Calculated properties

| Crystal | Symmetry | Case | Theory | Remark | Result |
|---|---|---|---|---|---|
| twin boundary on the (-112) plane of β-Ga2O3 | - | - | HSE06 | not checked against measurements | specific grain boundary energy 0.644 J m-2 |
| antipolar orthorhombic Hf0.5Zr0.5O2 (space group Pbca) in which gadolinium and silicon substitute for 6.25% and 3.12% of the cations, respectively, and 1.56% of the oxygen sites are left empty to compensate | - | zero pressure, one Zr15Hf14Gd2SiO63 SQS | r2SCAN+rVV10 | - | effective coordination number of silicon 4.0; average first-shell bond length of Si 1.685 Å; effective coordination number of oxygen 3.2; average first-shell bond length of O 2.110 Å |
| NH3* → NH2* + H* on Mo(110) precovered with 5.3 Cl/nm² | - | A = 1.12 nm² | harmonic transition-state theory on r2SCAN+rVV10//rev-vdW-DF2 | the same calculation in rev-vdW-DF2 missed its lab check on clean surfaces' barriers; the layer rearranges into a higher form than its reference, and a lower one may exist | log10 of the forward rate constant in s⁻¹ at 200 °C 3.3; log10 of the forward rate constant in s⁻¹ at 300 °C 4.9; log10 of the forward rate constant in s⁻¹ at 400 °C 6.1; lg(k_rev/s⁻¹) at 300 °C, site-normalised, unit coverages -0.7 |
| the aqueous conversion of [Zr(C3H2O4)(OH)3(H2O)]⁻ (distorted octahedral, singlet, ligand bound by 2 carboxyl O) to [Zr(C3H2O4)(OH)3(H2O)2]⁻ (octahedral, singlet, ligand bound by 1 carboxyl O) | - | balanced by liquid water; ligand, in any protonation state: malonate | PBE0-D3(BJ)/SMD//B3LYP-D4 with no outer waters | not checked against measurements | standard-state Gibbs free energy change (25 °C) 19.7 kJ mol⁻¹ |
| F on O's site in amorphous Ga-Zn oxide (Ga:Zn = 1:5) | - | mean over sites, Fermi level at the conduction band minimum, against ½F2 and ½O2 | HISS | a learned potential made the glass; not checked against measurements | formation energy in charge state +1 -0.18 eV |
| Au (gold) | Fm-3m, cubic | self-supporting film (orientation (111), thickness 1.43 nm), number of atomic layers N = 6 | PBEsol on rescaled r2SCAN geometries | this method missed its lab check on elements' work functions | work function 5.31 eV |
| gas-phase reaction SiCl3(CH2CH2CH3) + HOSiH2OSiH2OH → SiCl2(CH2CH2CH3)(OSiH2OSiH2OH) + HCl | - | second reactant: a molecular model of a pair of neighbouring silanols; surface modeled: silica | ωB97X-D3(BJ) | - | d(Si-Cl) for the reacting bond of reactant 1 2.04 Å; MBO(Si–Cl) for the reacting bond in the first reactant 1.20; q(Si) (Hirshfeld, reactant 1) 0.36 e; H-O distance (shorter reacting bond in the second reactant) 0.96 Å; H-O Mayer bond order (shorter reacting bond in the second reactant) 0.94; H-O distance (longer reacting bond in the second reactant) 0.97 Å |
| splitting of adsorbed H2 into 2 adsorbed hydrogen atoms on the ruthenium (0001) surface bearing 2.5 acetylacetonate groups per square nanometer | - | 1.59 nm² cell, acac: acetylacetonate | RPBE//rev-vdW-DF2 | not checked against measurements | ΔrE for separately adsorbed species -0.60 eV |
| zinc blende Si0.5Ge0.5 | - | Si self-interstitial, an ordered alloy, charge -1, spin 1/2, about C1 symmetry, nucleus: Si with 4 Ge at 2.38 to 2.40 Å, 5.17 Å from the atom with the most spin, the lower in isotropic coupling's size of 2 such | DD-PBE0 on HSE06 geometries | the state is in doubt; probably depends on the cell's size | N↑ − N↓ in the atom's Voronoi cell 0.011 electrons |
| monoclinic HfO2 | P21/c | Ru on Hf's site, charge -3, spin 1/2, about C1 symmetry, nucleus: Hf with 7 O at 2.07 to 2.33 Å and 1 Ru at 2.67 Å, 2.67 Å from the atom with the most spin | r2SCAN on HSE06 geometries | this charge is never the stable one | N↑ − N↓ in the atom's Voronoi cell -0.016 electrons |
| on-surface decomposition Ni(CH3N(CH3)CHCH(CH3)O)* → Ni* + CH3N(CH3)CHCH(CH3)O* over Ni/Si-terminated NiSi(111) | - | - | rev-vdW-DF2 | - | nickel-nitrogen distance in the activated complex (bond being broken) 2.83 Å; imaginary frequency of the transition state (magnitude, rigid slab) 241 1/cm; net Bader charge of the adsorbate at the transition state -1.02 e; change in forward activation energy on including zero-point energy -0.07 eV |
| monoclinic zirconium oxide | - | C at an interstitial site, q = -1, S = 1/2, approximately C1 symmetry | r2SCAN on HSE06 geometries | this charge is never the stable one | summed spin population Σρ(C) 0.56 electrons; summed spin population Σρ(O) 0.30 electrons; summed spin population Σρ(Zr) 0.14 electrons |
| C at an interstitial site near the interface between (1-100)-oriented 4H-SiC and its SiO2 overlayer | - | 0.9 Å into the 4H-SiC from interface 1, bonded to 3 C at charge +2, bonded to 3 C + 1 Si at charge -4 | HSE06 | one site in one model; includes a wider rearrangement of the stack; the defect moves or rebonds away from this site; this method missed its lab check | optical charge-transition level from charge +1 to 0, relative to the 4H-SiC VBM 2.07 eV; E_rel (q: +1 → 0, after the vertical transition) 0.48 eV; optical charge-transition level from charge 0 to +1, relative to the 4H-SiC VBM 0.64 eV; E_rel (q: 0 → +1, after the vertical transition) 0.94 eV; mass-weighted atomic displacement on charge capture or emission, ΔQ (+1/0) 2.2 amu^½ Å |
| C (carbon) | Fd-3m, cubic | nitrogen–vacancy centre, charge -1, spin 1, about C3v symmetry, nucleus: C with 4 C at 1.54 to 1.56 Å, 2.45 Å from the atom with the most spin, mean of 6 alike | HSE06 | - | ¹³C Fermi contact term a 14.7 MHz; ¹³C anisotropic hyperfine parameter b (A∥ = a + 2b) 1.91 MHz; N↑ − N↓ in the atom's Voronoi cell 0.029 electrons; s-orbital spin population in the atom's PAW sphere 0.004 electrons; spin-up minus spin-down p occupation in the atom's PAW sphere 0.018 electrons |
| CH2C(CH)OH* → CHC(CH)OH* + H* on Ni(111) | - | - | RPBE//rev-vdW-DF2 | not checked against measurements | ΔrE for separately adsorbed species -0.11 eV |
| H interstitial defect in a low-density amorphous InGaZnO4 network (4.75 g cm⁻³) | - | independent structural model 8 with 168 atoms | HSE06 (relaxed in HSE06) | a learned potential made the glass; not checked against measurements; the RPA puts such levels lower in energy | charge transition level ε(+1/-1) below the CBM using the lowest-energy site of each charge state (-1 state restricted to the hydride) -0.77 eV; E_CBM − ε(+1/-1), each charge state in its own ground-state site -0.40 eV |